| formula | space group | system | method | remark | result |
|---|---|---|---|---|---|
| MnNi | Cmmm, orthorhombic | - | MS-B86bl | - | mean density of states in a window of roughly ±0.2 eV centred on E_F 0.972 states/eV per atom; spin polarisation near the Fermi level 19.38 %; largest local magnetic moment (spin contribution) 3.205 μB |
| AlF6K2 | P-3m1, trigonal | pressurized to 10 GPa | PBEsol | - | mean density of states in a window of roughly ±0.2 eV centred on E_F 1.267 states/eV per atom |
| β-molybdenum digermanide | I4/mmm, tetragonal | [100] axis strained uniaxially by +3% | PBEsol | - | mean density of states in a window of roughly ±0.2 eV centred on E_F 0.246 states/eV per atom; average band velocity magnitude at E_F 3.870 10⁵ m/s; ΔE vs. the undeformed cell 11.13 meV atom⁻¹; stress along the uniaxial loading direction (positive for tension) 8.020 GPa |
| palladium diselenide | P6_3/mmc, hexagonal | - | rVV10 | - | mean density of states in a window of roughly ±0.2 eV centred on E_F 0.606 states/eV per atom; energy relative to the 1T phase 250.5 meV atom⁻¹ |
| tantalum diselenide | Fmm2, orthorhombic | - | r2SCAN | - | mean density of states in a window of roughly ±0.2 eV centred on E_F 0.769 states/eV per atom; average band velocity magnitude at E_F 2.727 10⁵ m/s |
| Ga2Ge2NY2 | I4/mmm, tetragonal | constrained to the Y2Sc2Ge2N lattice | MS0 | - | mean density of states in a window of roughly ±0.2 eV centred on E_F 0.332 states/eV per atom |
| Co2FeGa4 | I4/mmm, tetragonal | +2.4% (001) biaxial strain, out-of-plane dimension fixed | PBEsol | doubtful | mean density of states in a window of roughly ±0.2 eV centred on E_F 0.650 states/eV per atom; largest local magnetic moment (spin contribution) 0.000 μB; ΔE vs. the undeformed cell 15.72 meV atom⁻¹ |
| HfSe4Ta | P-3m1, trigonal | - | HSE06+D3(BJ) | - | mean density of states in a window of roughly ±0.2 eV centred on E_F 0.311 states/eV per atom |
| CdAl2HfO6 | P-6m2 | on the lattice of CdGa2HfO6 | r2SCAN | - | mean density of states in a window of roughly ±0.2 eV centred on E_F 0.093 states/eV per atom |
| InIrRh6 | P4/mmm, tetragonal | [001] axis strained uniaxially by +3% | r2SCAN | - | mean density of states in a window of roughly ±0.2 eV centred on E_F 0.875 states/eV per atom; ΔE vs. the undeformed cell 9.554 meV atom⁻¹; stress along the uniaxial loading direction (positive for tension) 7.205 GPa |
| hafnium ditelluride | P-3m1, trigonal | - | optB88-vdW | - | mean density of states in a window of roughly ±0.2 eV centred on E_F 0.183 states/eV per atom; average band velocity magnitude at E_F 3.530 10⁵ m/s |
| ZrTi2W | P4/mmm | - | HSE06 | - | mean density of states in a window of roughly ±0.2 eV centred on E_F 1.053 states/eV per atom; average band velocity magnitude at E_F 4.077 10⁵ m/s |